First-principles data

With GGA-PBEsol, we obtain for the band of the bend of OH bonded to two La and Mo (the lower in wavenumber of 2 such; one mode per cell) at the reacting site after the step O-H* + MoO2Cl2 → O-MoO2Cl* + HCl on hydroxylated (0001) surface of hexagonal La2O3 with 10.0 OH groups per square nanometer (1.2 nm² supercell) (remark: not checked against measurements; one of several forms of this termination; the product may have lower forms) an absolute IR intensity A per cell (E-field perpendicular to the surface) of 1.2 km/mol.
With GGA-PBEsol, we obtain for Ga diffusion within the Σ5 symmetric tilt grain boundary with (310) boundary plane and [001] tilt axis in fcc Rh (remark: the same calculation in r2SCAN missed its lab check; may depend on the cell's width) a diffusion activation energy along [001], including any defect formation of 2.23 eV, a change in diffusion activation energy from bulk to boundary (direction of lowest activation energy) of -2.06 eV and a difference between grain-boundary and bulk activation energies plus segregation energy (lowest-barrier direction) of -2.41 eV.
With GGA-PBEsol, we obtain for the band of the Si-O stretch of OH bonded to Si (mixed with the motion of the slab's own bonds; bend of OH bonded to Si; the lower in wavenumber of 2 such; one mode per cell) at the reacting site after the step O-HfI3* + H → O-HfI2* + HI (earlier: HfI4 binds at O-H and loses I as HI) on α-cristobalite SiO2(101) with 4.9 single silanols per nm² (1.6 nm² cell) (remark: such values missed their lab check in r2SCAN+rVV10; the product may have lower forms; less sure, as it couples to atoms that were held) a harmonic normal-mode frequency of 856 cm^-1.
Calculations on a native Si interstitial complexed with substitutional B in diamond cubic Si (N↑ − N↓ equivalent to 1 μB at q = 0 and 0 μB at q = -1) with r²SCAN (remark: one charge is never the lowest (negative U); such values missed their lab check) yield a lattice relaxation energy in charge state 0, starting from the relaxed structure of charge state -1 of 0.22 eV, a HR factor, q = 0, starting at the q = -1 geometry of 10, an effective mode energy in charge state 0, one-dimensional 0/-1 configuration coordinate of 22 meV, a lattice relaxation energy in charge state -1, starting from the relaxed structure of charge state 0 of 0.18 eV, a HR factor, q = -1, starting at the q = 0 geometry of 9.0 and an effective mode energy in charge state -1, one-dimensional 0/-1 configuration coordinate of 21 meV.
With GGA-PBEsol, we obtain for a 6-atom Fe cluster on bare AlN(10-10) (unreacted with the surface) (remark: the same calculation in r2SCAN+rVV10 missed its lab check; a larger cell may hold a lower, longer shape; the flat form isn't level) an energy of the heaped or upright form relative to the flat-lying form of 0.18 eV.
Calculations on the reaction Mo(N(CH3)2)3(NH)* → Mo(N(CH3)2)2(NH)* + N(CH3)2* on Mo/N-terminated β-Mo2N(001) with harmonic transition-state theory on RPBE//rev-vdW-DF2 yield a lg(k_fwd/s⁻¹) at 200 °C of 6.5, a lg(k_fwd/s⁻¹) at 300 °C of 7.8, a lg(k_fwd/s⁻¹) at 400 °C of 8.7 and a log10 of the reverse rate coefficient in s⁻¹ per surface site at 300 °C, for unit coverages of the reacting species of 10.8.
With r2SCAN with semicore states, we obtain for an O atom (bonded to 3 In and 1 Zn at 2.04 to 2.39 Å) in In-Zn-O in the amorphous phase (In:Zn at. ratio 5:1) (undefected host, quenched structure no. 3) (remark: such values missed their lab check; a learned potential made the glass) a ¹⁷O quadrupolar coupling constant C_Q of 3.75 MHz.
Calculations on a vacant Ga site complexed with an Al-on-Ga substitution in wurtzite GaN (N↑ − N↓ equivalent to 1 μB at q = -2 and 0 μB at q = -3) with HISS (remark: such values missed their lab check) yield a lattice relaxation energy in charge state -2, starting from the relaxed structure of charge state -3 of 0.70 eV, a HR factor, q = -2, starting at the q = -3 geometry of 15, an effective mode energy in charge state -2, one-dimensional -2/-3 configuration coordinate of 40 meV, a lattice relaxation energy in charge state -3, starting from the relaxed structure of charge state -2 of 0.74 eV, a HR factor, q = -3, starting at the q = -2 geometry of 15 and an effective mode energy in charge state -3, one-dimensional -2/-3 configuration coordinate of 44 meV.
With r²SCAN, we obtain for polar orthorhombic (Pca21) HfO2 with Sc on 9.38% of the cation sites and V on 9.38% of the cation sites (0 GPa, one Hf26Sc3V3O64 quasirandom supercell, lowest of the unconstrained ferroelectric switching paths found, 32 formula units) (remark: not checked against measurements) an activation barrier for ferroelectric switching of 23.5 meV per formula unit.
Calculations on cleavage of MoOCl4* into MoOCl3* + Cl* on a tetragonal MoSi2(112) slab terminated by Si and pre-covered by 3.2 N(CH3)2 per nm² (1.24 nm² surface supercell) with harmonic transition-state theory on rev-vdW-DF2 (remark: this method missed its lab check on clean surfaces' barriers; the barrier may be too high, as the path starts above the reactants' lowest state; the surface itself rearranges; may be too fast, as any rise to the separated fragments isn't counted) yield a lg(k_fwd/s⁻¹) at 200 °C of 8.7, a lg(k_fwd/s⁻¹) at 300 °C of 9.2, a lg(k_fwd/s⁻¹) at 400 °C of 9.5 and a log10 γ (reaction probability per gas-phase collision with the surface, no blocking by the layer, 300 °C) of 0.0.
With r2SCAN on HSE06 geometries, we obtain for a Zr-on-Hf substitution complexed with a N-on-O substitution in orthorhombic HfO2 (Pca21, #29) (charge 0, spin 1/2, on the O site with 3 Hf at a mean 2.10 Å, about C1 symmetry, nucleus: O with 3 Hf at 2.04 to 2.14 Å, 2.81 Å from the atom with the most spin) (remark: the electron may be partly the host's own; in a test radical the isotropic part was over 25% off the all-electron value) a ¹⁷O isotropic hyperfine coupling constant of -10.5 MHz and a ¹⁷O anisotropic hfi parameter (A∥ − a)/2 of -4.43 MHz.
Calculations on the second intermediate in the aqueous cleavage of the B-O bond of B(OH)F-OSi(OH)3 (a cluster model of borosilicate glass) by F⁻ with NH4⁺ (3 further explicit waters, etchant at 1 mol/L, its parts already together, associative path; at this point: adduct) with ωB97M-V/SMD//B3LYP-D4 yield a B-O WBO (bond to leaving group) of 0.61, a partial charge on the central B from IAO population analysis of 1.03 e and a q_IAO(leaving O) of -0.79 e.
With harmonic transition-state theory on RPBE//rev-vdW-DF2, we obtain for N2H4* dissociation to NH2NH* + H* on CH2CHCHCH2/Ru(0001) with 2.0 CH2CHCHCH2 species/nm² (surface cell area 1.02 nm²) (remark: any barrier to entering the layer is left out) a log10 γ (reaction probability per gas-phase collision with the surface, no blocking by the layer, 300 °C) of -8.0.
Calculations on the reaction Hf(CH3)2Cp2* → Hf(CH3)2(Cp)* + (Cp)* on Hf/N-terminated HfN(100) with rev-vdW-DF2 (remark: the saddle is mainly another motion than the bond's breaking) yield a stretched Hf-C bond length in the TS geometry (bond breaking) of 2.41 Å, a rigid-slab imaginary frequency at the first-order saddle point, given as a positive number of 43 cm^-1, a Bader charge on the adsorbate in the transition state (net) of -0.74 e and a ZPE correction to the forward barrier of -0.07 eV.
Calculations on interstitial F in cubic V (Im-3m, #229) (HF and H2 partial pressures of 1 bar each, compound formation neglected) with r²SCAN (remark: not checked against measurements; run without spin, though r2SCAN would give the crystal moments) yield a log₁₀ solubility of F (F/host atomic ratio) at 100 °C of -7.8, a log₁₀ solubility of F (F/host atomic ratio) at 400 °C of -6.2 and a log₁₀ solubility of F (F/host atomic ratio) at 800 °C of -5.4.
With r2SCAN+rVV10, we obtain for the etch step CCl4(g) → CCl3 (on 1 Si) + Cl (on 1 Si), where the CCl3 is held only through its Cl, with no bond from its C to the surface (CCl4 breaking its C-Cl bond) on bare 4H-SiC (11-20) slab (surface unit cell of 1.07 nm²) (remark: not checked against measurements; a far lower form of the product probably exists) a reverse reaction barrier of 0.37 eV.
With r2SCAN+rVV10//rev-vdW-DF2, we obtain for Ti(N(CH3)2)Cl2 adsorbed on a (0001)-oriented Ti5Si3 substrate with a mixed Si/Ti terminating layer (remark: the same calculation in rev-vdW-DF2 missed its lab check; run without spin, with rev-vdW-DF2's change with spin added; the program warned about an electronic state) a formation energy w.r.t. Ti(s) + CH4(g) + NH3(g) + HCl(g) + H2(g) of -4.66 eV.
With transition-state theory on r2SCAN+rVV10, we obtain for the reaction BCl2* + H* → BCl* + HCl(g) (elimination from an adsorbed fragment; the group's Cl leaves with the other site's H, and its B atom bonds to that site) at neighbouring atoms of two dimers in one row (Ge-BCl2 and Ge-H) on otherwise H-saturated Ge(001)(2×1) (surface cell area 2.56 nm²) (remark: not checked against measurements; a higher saddle may lie on the way) a common logarithm of the reaction rate constant over the barrier (s⁻¹) at T = 300 °C of -9.1, a common logarithm of the reaction rate constant over the barrier (s⁻¹) at T = 400 °C of -5.7 and a common logarithm of the reaction rate constant over the barrier (s⁻¹) at T = 500 °C of -3.2.
With RPBE, we obtain for P at the Σ7 (321)[-111] symmetric tilt grain boundary in fcc Ir (1.21 solute atoms per nm²) (remark: the same calculation in r2SCAN missed its lab check) a strongest-binding-site segregation energy, relative to the most stable site in bulk Ir (negative if bound) of -1.82 eV.
Calculations on the nearest metal to an H on metal at interstitial H (charge -1) in amorphous indium gallium zinc oxide with an atomic ratio of In:Ga:Zn = 3:1:2 with LAK ΔSCF on r2SCAN geometries (remark: not checked against measurements; a learned potential made the glass; without the cell's charged background, about 0.2 eV higher per unit of positive charge; some sites aren't minima in HSE06; some sites include a lasting rearrangement of the glass; most sites probably have a lower form) yield a Ga 2p binding energy minus its mean value in the defect-free film (averaged over 5 Ga sites) of -0.04 eV, a Ga 2p CLS (min. of 5 Ga sites, site BE minus average Ga BE in the defect-free film) of -0.32 eV, a highest Ga 2p core-level shift among 5 Ga sites, relative to the mean Ga 2p binding energy of the defect-free film of 0.20 eV, a Zn 2p binding energy minus its mean value in the defect-free film (averaged over 13 Zn sites) of 0.04 eV, a Zn 2p CLS (min. of 13 Zn sites, site BE minus average Zn BE in the defect-free film) of -0.37 eV and a highest Zn 2p core-level shift among 13 Zn sites, relative to the mean Zn 2p binding energy of the defect-free film of 0.54 eV.
Calculations on an O atom (neighbours Zn at 1.97 Å (which has 4 O), Zn at 1.97 Å (4 O), In at 2.17 Å (6 O), In at 2.30 Å (6 O)) in amorphous In-Zn oxide (In:Zn = 2:1) (defect-free, quenched sample 2, 1 eV broadening, energy scale calibrated to ZnO's measured peak) with r2SCAN with half a core hole (remark: such values missed their lab check; a learned potential made the glass) yield an O K-edge absorption onset at a cross section of 0.25 Mb of 531.84 eV, a centroid energy of the O K-edge absorption spectrum between 528 and 548 eV of 538.59 eV, an O K-edge XAS peak position (1st of 3 peaks) of 534.2 eV, an absorption peak position E_peak at the O K edge (peak 2 of 3) of 538.2 eV and an energy position of peak 3 of 3 in the O K-edge absorption spectrum of 544.8 eV.
With ωB97M-V with measured sublimation enthalpies, we obtain for the reaction W((CH3)3CN)2(N(CH3)2)2(g) + 6 H2O2(g) → W(s) + 12 CO(g) + 21 H2(g) + 2 N2(g) (remark: this method missed its lab check) an enthalpy of reaction at 298 K of -2.78 eV.
With r2SCAN+rVV10, we obtain for the reaction Si-Si + H2 → Si-H + H-Si of one molecule with one Si-Si bond in silicon-rich a-SiN:H ([H] = 13 at.%, cell composition Si52N56H16) (at one 2.43 Å bond picked as typical, with the attacked Si bonded to 1 H, 2 N and 1 Si, and the leaving Si to 3 N and 1 Si at angles of 91°, 98° and 145° to the bond, at the transition state) (remark: the glass is a bond-switching model; other bonds change too) an atoms-in-molecules (AIM) charge on the Si undergoing attack of 2.79 e, a Bader effective charge of the departing Si atom of 2.53 e, an AIM charge on the attacking hydrogen atom from the reactant molecule of -0.48 e and an AIM charge on the hydrogen atom being transferred of -0.44 e.
With GGA-PBEsol, we obtain for Sc at the coincidence interface of Mo(110) with Ru(0001) (one solute atom per 1.05 nm², matched at 15:16 surface cells, rotated by 24.7°, Ru strained by 3% and 0.9%) (remark: the same calculation in r2SCAN missed its lab check; an idealized interface, with no sites tried inside the Ru) a Rice-Wang change in work of separation per solute atom, solute on the Ru fracture surface (negative if embrittling) of -0.98 eV.